First-principles data

With HSE06 ΔSCF on r2SCAN+rVV10 geometries, we obtain for a surface Al atom (bonded to 5 O, and to O of the adsorbate; 2.0 Å below the adsorbate-free surface's top heavy atom) beside intact adsorbed iPrOH on amorphous Al2O3 with 7.2 OH per nm² (coverage 0.90 per nm²) (remark: one small patch, and a learned potential made the glass; the surface is metastable, as it has a lower form) an E$_B$(Al 2p3/2) − E$_B$(substrate Al 2p3/2) of 0.71 eV.